First-principles data

Task: estimate the DFT-HSE06 result for Ba₃MgCd₂O₆ [No. 5].
Answer: E_f -2.08 eV atom⁻¹